First-principles data

amorphous In-Ga oxide (In:Ga = 3:1), O atom (of a hydroxyl; neighbours Ga at 1.92 Å (which has 5 O), In at 2.14 Å (6 O), In at 2.25 Å (6 O); H at 1.021 Å; 1.02 Å from the defect) at interstitial H (charge +1; as a hydroxyl; nearest metals Ga at 2.4 Å, In at 2.5 Å, Ga at 2.5 Å, In at 2.5 Å and In at 2.6 Å), 1 eV broadening, energy scale calibrated to ZnO's measured peak
functional: r²SCAN with half a core hole
remark: such values missed their lab check; a learned potential made the glass; the structure isn't a minimum in HSE06
onset energy of the oxygen K-edge NEXAFS spectrum at the 0.25 Mb level: 533.48 eV
intensity-weighted mean energy of the O K-edge absorption (528–548 eV): 540.87 eV
oxygen K-edge absorption peak energy (1st of 2 peaks): 534.8 eV
O K-edge NEXAFS peak energy (2nd peak out of 2): 541.6 eV

amorphous phase of InGaZnO₄ (3 K/ps quench), O atom (neighbours Ga at 1.90 Å (which has 4 O), Ga at 2.03 Å (5 O), In at 2.11 Å (4 O)), pristine structure from quench run 1, 1 eV line broadening, absolute energy scale set by the measured peak of ZnO
functional: r²SCAN with a full core hole
remark: such values missed their lab check; a learned potential made the glass
onset energy of the oxygen K-edge NEXAFS spectrum at the 0.25 Mb level: 531.96 eV
intensity-weighted mean energy of the O K-edge absorption (528–548 eV): 538.33 eV
oxygen K-edge absorption peak energy (1st of 2 peaks): 534.7 eV
O K-edge NEXAFS peak energy (2nd peak out of 2): 537.4 eV